{"formula": "Se1 Ta1 Ti1", "sg": "No. 129", "xc": "optB86b-vdW", "enthalpy of formation [eV per atom]": -0.77}
{"formula": "C6H2O2Cl4", "sg": "No. 14", "xc": "r2SCAN+D4", "enthalpy of formation [eV per atom]": -0.36}
{"formula": "Ag1 C4 Li1 Mg1", "sg": "No. 13", "xc": "r2SCAN", "ρ [g cm⁻³]": 2.57, "decomposition energy ΔEd (compound minus competing phases) [meV per atom]": 508, "cohesive energy [eV per atom]": 4.81}
{"formula": "Ir2CoGe", "sg": "I4/mmm", "xc": "r2SCAN", "enthalpy of formation [eV per atom]": -0.05}
{"formula": "Cu3 O4", "sg": "No. 74", "xc": "r2SCAN", "enthalpy of formation [eV per atom]": -0.62}
{"formula": "Ca1 K2 Se5 Y2", "sg": "No. 160", "xc": "HSE06", "computed bandgap energy [eV]": 1.97}
{"formula": "TlInSi2Se6", "sg": "P1", "xc": "r2SCAN+rVV10", "computed bandgap energy [eV]": 2.70}
{"formula": "ordered Ba0.5Sr0.5TcO3", "sg": "No. 123", "xc": "r2SCAN", "largest atomic magnetic moment [μ_B]": 1.45, "magnetization [T]": 0.00, "FM stabilisation energy against the most favourable competing order [meV per magnetic atom]": -420}
{"formula": "I3 N2 Na1 Sr4", "sg": "No. 160", "xc": "r2SCAN", "computed bandgap energy [eV]": 2.29}
{"formula": "Au1 Cl2 Cs1 F1", "sg": "No. 139", "xc": "PBE", "computed bandgap energy [eV]": 0.40}
{"formula": "Br1 Cl2 Si1", "sg": "No. 12", "xc": "r2SCAN+D4", "enthalpy of formation [eV per atom]": -1.19}
{"formula": "Li1 Na1 S5 Sn2", "sg": "No. 20", "xc": "r2SCAN", "net magnetization [μB per atom]": 0.00}
{"formula": "F4 Li1 Ni1", "sg": "No. 109", "xc": "r2SCAN+U", "largest atomic magnetic moment [μ_B]": 0.98, "magnetization [T]": 0.19, "FM stabilisation energy against the most favourable competing order [meV per magnetic atom]": 4.4}
{"formula": "CuPt-ordered Ga2AsP", "sg": "R3m", "case": "gap: HSE06, wavelength: 589, thickness: 500", "xc": "r2SCAN+rVV10 with independent particles and HSE06's gap, at long wavelengths", "n(0) (IPA)": 3.11, "Δn(ω→0) in the IPA": 0.003}
{"formula": "NiHPO4·4H2O", "sg": "No. 1", "xc": "PBEsol", "ρ [g cm⁻³]": 2.51}
{"formula": "rutile FeF2", "sg": "P42/mnm", "case": "transition: Néel", "xc": "r2SCAN+U fit to orders, mean field", "MFA antiferromagnetic transition temperature T_N by energy-mapping analysis [K]": 76}
{"formula": "Cr1 N3 Sm2", "sg": "No. 71", "xc": "PBE", "enthalpy of formation [eV per atom]": -1.11}
{"formula": "Co1 Cr4 Fe1 S8", "sg": "No. 216", "xc": "r2SCAN", "net magnetization [μB per atom]": 0.36}
{"formula": "F2 O2 Ti1 Tl2", "sg": "No. 139", "xc": "HSE06", "enthalpy of formation [eV per atom]": -2.32}
{"formula": "Co2NiAl", "sg": "P4/mmm", "xc": "r2SCAN", "net magnetization [μB per atom]": 0.00}
{"formula": "LiCuTe", "sg": "F-43m", "xc": "HSE06", "computed lowest direct bandgap [eV]": 2.09}
{"formula": "Ag2 F8 Lu1 Na1", "sg": "No. 97", "xc": "r2SCAN", "computed lowest direct bandgap [eV]": 1.40}
{"formula": "F6 Mn1 Na1 Rb2", "sg": "No. 139", "xc": "r2SCAN+U fit to orders", "spin-wave bandwidth from exchange constants fitted to magnetic orderings [meV]": 1, "Curie-Weiss temperature from energy mapping [K]": 1, "spin-wave stiffness constant from a fit to the energies of magnetic configurations [meV Å²]": 1, "expt.": "Curie-Weiss temperature -8 K (powder, magnetic susceptibility)"}
{"formula": "FeIrAs4", "sg": "P2/m", "xc": "r2SCAN", "ρ [g cm⁻³]": 9.24, "decomposition energy ΔEd (compound minus competing phases) [meV per atom]": 68, "cohesive energy [eV per atom]": 4.18, "electronic density of states at the Fermi level N(EF) [per eV per atom]": 0.15}
{"formula": "F5 K1 Na1 Ni1", "sg": "No. 47", "xc": "r2SCAN+U", "computed bandgap energy [eV]": 1.83}
{"formula": "Pt1 Rh1 Te2", "sg": "No. 160", "xc": "r2SCAN+rVV10", "enthalpy of formation [eV per atom]": -0.27}
{"formula": "Ag1 Pt2 Sm2", "sg": "No. 127", "xc": "r2SCAN", "enthalpy of formation [eV per atom]": -1.02}
{"formula": "Mn1 Na2 O6 W1", "sg": "No. 225", "xc": "r2SCAN", "magnetization [T]": 0.00}
{"formula": "Sc2RuB6", "sg": "P2/m", "xc": "PBE", "incompressibility [GPa]": 215}
{"formula": "Cl2 F2 Ge1", "sg": "No. 215", "xc": "r2SCAN+D4", "volume per atom [Å³/atom]": 26.4}
{"formula": "Al1 Cr1 F5 Hg1", "sg": "No. 15", "xc": "r2SCAN+U", "computed lowest direct bandgap [eV]": 1.97}
{"formula": "Al1 Ni3 Si2 Ti3", "sg": "No. 189", "xc": "r2SCAN", "shear modulus μ [GPa]": 94}